Simulation summary

Calculations on the etch step Br2(g) → Br (on a further Si) + Br (on the site's own Si), with the surface's Si-Si parted, and Si-H formed (the first reaction of Br2 near the Si-H end group's bond of (*Si)(*SiH)2SiH) on Si(110):H (1 H per top Si) (1.25 nm² surface cell) with transition-state theory on r2SCAN+rVV10 (remark: this method missed its lab check on barriers; a lower path may exist; another bond may react more easily) yield a log10 of the elementary-step rate per free surface site in s⁻¹ from the gas at p = 1 Torr and T = 25 °C of -6.3, a log10 of the elementary-step rate per free surface site in s⁻¹ from the gas at p = 1 Torr and T = 250 °C of -2.3, a log10 of the elementary-step rate per free surface site in s⁻¹ from the gas at p = 1 Torr and T = 600 °C of -0.1, a log10 of the rate constant in s⁻¹ for reaction from the adsorbed state at 25 °C of -0.4, a log10 of the rate constant in s⁻¹ for reaction from the adsorbed state at 250 °C of 5.4 and a log10 of the rate constant in s⁻¹ for reaction from the adsorbed state at 600 °C of 8.5.

Calculations on the reaction H(g) + CH3* → CH4(g) (abstraction by a radical) at a surface C atom at a step's edge on otherwise H-terminated 4H-SiC(0001) with bilayer steps (with an H-terminated C neighbour, 2.62 nm² supercell) with transition-state theory on ωB97M-V//r2SCAN+rVV10 with a CCSD(T) cluster correction (remark: r2SCAN+rVV10 missed its lab check on barriers) yield a common logarithm of the barrier-crossing frequency per free site, in s⁻¹, from the gas at 1 Torr and 1100 °C of 1.2, a common logarithm of the barrier-crossing frequency per free site, in s⁻¹, from the gas at 1 Torr and 1350 °C of 1.8 and a common logarithm of the barrier-crossing frequency per free site, in s⁻¹, from the gas at 1 Torr and 1600 °C of 2.3.

Calculations on the etch step (*O)3Si(NH2) + HF(g) → (*O)2SiF(NH2) + *OH (HF breaking the Si-O back bond, with a neighbouring group of the surface as the proton's relay) on α-cristobalite SiO2(101) surface with 4.9 NH2 groups per nm² (1.63 nm² surface cell) with transition-state theory on RPBE//r2SCAN+rVV10 (remark: r2SCAN+rVV10 missed its lab check on barriers; the surface is metastable, as it has a lower form) yield a log10 of the elementary-step rate per free surface site in s⁻¹ from the gas at p = 1 Torr and T = 250 °C of -9.5, a log10 of the elementary-step rate per free surface site in s⁻¹ from the gas at p = 1 Torr and T = 600 °C of -4.8, a log10 of the rate constant in s⁻¹ for reaction from the adsorbed state at 25 °C of -14.6, a log10 of the rate constant in s⁻¹ for reaction from the adsorbed state at 250 °C of -2.9 and a log10 of the rate constant in s⁻¹ for reaction from the adsorbed state at 600 °C of 3.3.

With transition-state theory on rev-vdW-DF2//r2SCAN+rVV10, we obtain for the reaction O-H* + TiCl4 → O-TiCl3* + HCl (first ligand exchange) on hydroxylated MgO(111), with 13.1 bridging OH per nm² (0.91 nm² cell) (remark: r2SCAN+rVV10 missed its lab check on barriers; a lower path may exist; the path was followed in a higher electronic state; the saddle may be that of another motion) a common logarithm of the barrier-crossing frequency per free site, in s⁻¹, from the gas at 1 Torr and 200 °C of 4.0, a common logarithm of the barrier-crossing frequency per free site, in s⁻¹, from the gas at 1 Torr and 300 °C of 3.6, a common logarithm of the barrier-crossing frequency per free site, in s⁻¹, from the gas at 1 Torr and 400 °C of 3.3, a log10 of the rate constant in s⁻¹ from an intermediate at 100 °C of 8.2, a log10 of the rate constant in s⁻¹ from an intermediate at 200 °C of 9.0 and a log10 of the rate constant in s⁻¹ from an intermediate at 300 °C of 9.6.

Calculations on the etch step (*N)3SiF + CH3F(g) → (*N)2SiF2 + *N(CH3) (CH3F breaking the Si-N back bond) on amorphous Si3N4 with 4.3 F and 4.3 NH per nm² (at the Si that starts bonded to F at 1.58, N at 1.73, N at 1.77 and N at 1.80 Å, whose 1.80 Å bond breaks, 1.16 nm² cell) with transition-state theory on HSE06-D3(BJ)//r2SCAN+rVV10 (remark: r2SCAN+rVV10 missed its lab check on barriers; a lower path may exist; a structure isn't fully relaxed; its edge-sharing tetrahedra may be unusually reactive; one patch of a glass that a learned potential made; one site of one small amorphous model; the surface is metastable, as it has a lower form; this method's largest rise lies between other states) yield a log10 of the elementary-step rate per free surface site in s⁻¹ from the gas at p = 1 Torr and T = 25 °C of -32.1, a log10 of the elementary-step rate per free surface site in s⁻¹ from the gas at p = 1 Torr and T = 250 °C of -17.0, a log10 of the elementary-step rate per free surface site in s⁻¹ from the gas at p = 1 Torr and T = 600 °C of -8.8, a log10 of the rate constant in s⁻¹ for reaction from the adsorbed state at 25 °C of -28.0, a log10 of the rate constant in s⁻¹ for reaction from the adsorbed state at 250 °C of -10.5 and a log10 of the rate constant in s⁻¹ for reaction from the adsorbed state at 600 °C of -1.3.

Calculations on the reaction Ga(CH3)3(g) + H* → Ga(CH3)2* + CH4(g) (exchange with a surface group; the two bonds swap partners) at a surface Ge atom on Ge(110):H (1.36 nm² surface cell) with transition-state theory on HSE06-D3(BJ)//r2SCAN+rVV10 (remark: not checked against measurements) yield a common logarithm of the barrier-crossing frequency per free site, in s⁻¹, from the gas at 1 Torr and 300 °C of -5.8, a common logarithm of the barrier-crossing frequency per free site, in s⁻¹, from the gas at 1 Torr and 400 °C of -4.9, a common logarithm of the barrier-crossing frequency per free site, in s⁻¹, from the gas at 1 Torr and 500 °C of -4.2, a log10 of the rate constant in s⁻¹ from the adsorbed state at 300 °C of 2.2, a log10 of the rate constant in s⁻¹ from the adsorbed state at 400 °C of 3.7 and a log10 of the rate constant in s⁻¹ from the adsorbed state at 500 °C of 4.7.

Calculations on the etch step (*C)2(*CH)CH + H(g) → (*C)(*CH)CH2 + *C• (H• breaking the C-C back bond) on hydrogen-terminated diamond(100) (2×1), a single H on every dimer atom (1.01 nm² surface cell) with transition-state theory on rev-vdW-DF2//r2SCAN+rVV10 (remark: r2SCAN+rVV10 missed its lab check on barriers; semilocal DFT tends to lower or remove radicals' barriers) yield a log10 of the gas-surface reaction rate per open site in s⁻¹ at 1 Torr and 25 °C, gas phase as the initial state of -19.4, a log10 of the gas-surface reaction rate per open site in s⁻¹ at 1 Torr and 250 °C, gas phase as the initial state of -9.0, a log10 of the gas-surface reaction rate per open site in s⁻¹ at 1 Torr and 600 °C, gas phase as the initial state of -3.4 and a log10 of the rate constant (s⁻¹) from the adsorbed state at 25 °C of -14.7.

Calculations on the reaction Si-H* + InMe3 → Si-InMe2* + CH4 (ligand exchange on a hydrogen-ended surface) on Si0.5Ge0.5(100)-(2×1), with one H on each dimer atom (1.22 nm² cell) with transition-state theory on r2SCAN+rVV10 (remark: not checked against measurements; one random arrangement of the alloy) yield a common logarithm of the barrier-crossing frequency per free site, in s⁻¹, from the gas at 1 Torr and 100 °C of -7.6, a common logarithm of the barrier-crossing frequency per free site, in s⁻¹, from the gas at 1 Torr and 200 °C of -6.0, a common logarithm of the barrier-crossing frequency per free site, in s⁻¹, from the gas at 1 Torr and 300 °C of -4.9, a common logarithm of the barrier-crossing frequency per free site, in s⁻¹, from the gas at 1 Torr and 400 °C of -4.2, a log10 of the rate constant in s⁻¹ from the adsorbed state at 100 °C of -1.1 and a log10 of the rate constant in s⁻¹ from the adsorbed state at 200 °C of 1.7.